Q: What does r2SCAN+rVV10 give for ordered BeTe0.6Se0.4 (space group C2, No. 5)?
A: The K_0 is 68 GPa.

Q: What does PBEsol give for Ni3Sn (space group P63/mmc, No. 194)?
A: The K_0 is 191 GPa.

Q: What does PBEsol give for Ca3Ga2O6 (space group I4/mmm)?
A: The K_0 is 135 GPa.

Q: What does r2SCAN give for ScHf3N4 (space group Pm-3m)?
A: The K_0 is 268 GPa.